Simulation summary

1. SiO<sub>2</sub> (amorphous, 4.1 surface OH per nm²), surface O atom (bonded to Si, and to Hf of the adsorbate; 0.6 Å below the adsorbate-free surface's top heavy atom) beside the adsorbed product of the step O-H* + O-Hf(OMe)3* → (O)2Hf(OMe)2* + MeOH (earlier: Hf(OMe)4 monomer binds at O-H and loses OMe as MeOH), coverage = 0.69/nm2: r²SCAN on r²SCAN+rVV10 geometries (remark: one small patch, and a learned potential made the glass; the surface is metastable, as it has a lower form; the product may have lower forms) Bader charge of O (ground state) -1.46 e, Bader charge of O (with the core hole, counting its charge) -0.82 e